SCAN run on cubic GaSi (space group F-43m, no. 216) (remark: doubtful: it includes the strain energy of another functional's geometry) finished: E − E(I-4m2) = -19.34 meV/atom
LDA run on hexagonal ordered Si0.5Sn0.5 (space group P63mc, no. 186) finished: E − E(I-4m2) = -117.7 meV/atom
r2SCAN run on cubic InSi (space group Pm-3m, no. 221) (remark: doubtful: it includes the strain energy of another functional's geometry) finished: E − E(I-4m2) = 144.4 meV/atom
PET-MAD-S 1.6 (machine-learned potential) run on hexagonal GePb (space group P63mc, no. 186) finished: E − E(I-4m2) = -92.43 meV/atom
r2SCAN run on rhombohedral GeSb2Se4 (space group R-3m, no. 166) (remark: doubtful: it includes the strain energy of another functional's geometry) finished: E − E(I-4m2) = 161.3 meV/atom
PBEsol run on hexagonal ordered Sn0.5Ge0.5 (space group P63mc, no. 186) finished: E − E(I-4m2) = -57.36 meV/atom
PET-MAD-S 1.6 (machine-learned potential) run on zinc-blende Si0.5Ge0.5 (space group F-43m, no. 216) finished: E − E(I-4m2) = -430.1 meV/atom
PBEsol run on alpha-quartz silica finished: E − E(I-4m2) = -23.70 meV/atom
LDA run on tetragonal Si2Sn (space group I4/mmm, no. 139) (remark: doubtful: it includes the strain energy of another functional's geometry) finished: E − E(I-4m2) = 195.2 meV/atom
PBE run on PbSi (space group Pm-3m) (remark: doubtful) finished: E − E(I-4m2) = 22.49 meV/atom
PBE run on orthorhombic ordered Hf0.5Zr0.5O2 (space group Cmmm, no. 65) (remark: doubtful: it includes the strain energy of another functional's geometry) finished: E − E(I-4m2) = 25.55 meV/atom
PBE run on rock-salt aluminum antimonide (remark: doubtful: it includes the strain energy of another functional's geometry) finished: E − E(I-4m2) = -37.72 meV/atom
MACE-MPA-0 (machine-learned potential) run on PbSn (space group R-3m) finished: E − E(I-4m2) = -61.09 meV/atom
TPSS run on CdHgSeTe (space group Pmm2) (remark: doubtful: it includes the strain energy of another functional's geometry) finished: E − E(I-4m2) = -5.68 meV/atom
TPSS run on GeSb2Te4 (space group R-3m) (remark: doubtful: it includes the strain energy of another functional's geometry) finished: E − E(I-4m2) = 23.36 meV/atom
CHGNet 0.3.0 (machine-learned potential) run on orthorhombic O4TiV (space group Pmn21, no. 31) finished: E − E(I-4m2) = -0.59 meV/atom